DFT results

A gallium dopant on an aluminum site (Ga_Al) in cubic ordered AlSb₀.₁₂₅As₀.₈₇₅ (space group No. 216) (an ordered alloy, on the 16e site with 3 As + 1 Sb neighbours at a mean 2.49 Å) was studied in r2SCAN with HSE06 band edges, where its single stable charge state of the dopant equals 0.00 e. Interstitial potassium (Kᵢ) in cubic ordered In₀.₂₅Al₀.₇₅P (space group No. 215) (an ordered alloy) was studied in hybrid DFT (HSE06) (remark: the carriers may be the host's own; a lower state may be missing; a further charge may be stable; this method missed its lab check), where its single stable charge state of the dopant equals 1 e. Within r2SCAN with HSE06 band edges, an erbium dopant on a titanium site (Er_Ti) in tetragonal perovskite PbTiO₃ (remark: a further charge may be stable; this method missed its lab check) is found to have a single stable charge state of the dopant of -1 e. An antimony dopant on an arsenic site (Sb_As) in cubic ordered Ga₀.₈₇₅Al₀.₁₂₅As (space group No. 216) (an ordered alloy, on the 16e site with 4 Ga neighbours at a mean 2.46 Å) was studied in DD-RSH-CAM, where its single stable charge state of the dopant equals 0.00 e. A gadolinium dopant on a gallium site (Gd_Ga) in GaSb-I was studied in r2SCAN+rVV10 with HSE06 band edges, where its single stable charge state of the dopant equals 0.00 e. Nb on In's site in zinc-blende InSb (space group F-43m) was studied in DD-RSH-CAM (remark: this method missed its lab check), where its single stable charge state of the dopant equals 0.00 e. Within r2SCAN+rVV10 with HSE06 band edges, interstitial platinum (Ptᵢ) in rock salt PbSe (space group No. 225) (remark: a lower state may be missing; this method missed its lab check) is found to have a single stable charge state of the dopant of 0.00 e.